{"formula": "antipolar Pbca ZrO₂ (100) slab in vacuum (6 cation layers)", "case": "indexed in a 10.1 × 5.3 × 5.1 Å basis, double-sided replacement of oxygen with NH, 2 per side per 27 Å² cell", "xc": "one-shot HSE06 on r2SCAN+rVV10 orbitals and geometries", "remark": "not checked against measurements", "surface energy (mean of both faces, relative to the crystal and free NH3 and H2O at 0 K) [J/m2]": 2.76, "energy relative to the bulk monoclinic (P21/c) phase and free NH3 and H2O at 0 K [meV per cation]": 823.0, "energy of the crystal that it was cut from relative to the bulk monoclinic (P21/c) phase [meV per cation]": 54.5, "energy change from the bare film (per O replaced by NH, taking up NH3 and giving off H2O, negative if favorable) [eV]": 0.840}
{"formula": "a free-standing (001) film of 4 cation layers cut from tetragonal (P42/nmc) HfO2", "case": "indexed on a 3.6 × 3.6 × 5.2 Å cell, bare", "xc": "LDA on r2SCAN+rVV10 geometries", "remark": "not checked against measurements; it may have no barrier to the lower form; only metastable", "surface energy (mean of both faces) [J/m2]": 1.73, "energy relative to the bulk monoclinic (P21/c) phase [meV per cation]": 800.4, "magnitude of the difference between its faces' vacuum levels [eV]": 0.00}
{"formula": "m-Hf₀.₅Zr₀.₅O₂ (010) slab in vacuum (P21/c, 6 cation layers)", "case": "Hf and Zr on alternating planes, each surface covered with 1 H₂O per 27 Å² cell", "xc": "HSE06 on r2SCAN+rVV10 geometries", "remark": "the same calculation in r2SCAN+rVV10 missed its lab check", "surface energy (mean of both faces, relative to the crystal and free H2O at 0 K) [J/m2]": 0.64, "energy change from the bare film (per H2O taken up, negative if favorable) [eV]": -1.189}